DFT results

formula & functional & remark & result \\
\hline
amorphous Pb–Bi–Te–O (21.7 at.% Pb, 17.4 at.% Bi, 4.3 at.% Te and 56.5 at.% O) & r²SCAN+rVV10 & a learned potential made the glass & mass density (ρ) 8.149 g/cm^3; Young modulus 32.4 GPa; average number of nearest neighbors per cation 4.34; mean bond distance 2.267 angstrom; per-atom formation energy -1.23 eV/atom \\
amorphous GeTeSe (atomic ratio Ge:Te:Se = 16:60:24) & r²SCAN+rVV10 & a learned potential made the glass & mass density (ρ) 5.110 g/cm^3; Young modulus 16.9 GPa; mean coordination number (MCN) 2.39; mean bond distance 2.613 angstrom; per-atom formation energy 0.00495 eV/atom \\
amorphous SbTe (atomic ratio Sb:Te = 28:72) & r²SCAN+rVV10 & a learned potential made the glass & mass density (ρ) 5.867 g/cm^3; Young modulus 19.8 GPa; mean coordination number (MCN) 2.64; mean bond distance 2.901 angstrom; per-atom formation energy 0.0332 eV/atom \\
amorphous GeTeSe2 & r²SCAN+rVV10 & a learned potential made the glass & mass density (ρ) 4.617 g/cm^3; Young modulus 17.6 GPa; mean coordination number (MCN) 2.53; mean bond distance 2.469 angstrom; per-atom formation energy -0.106 eV/atom \\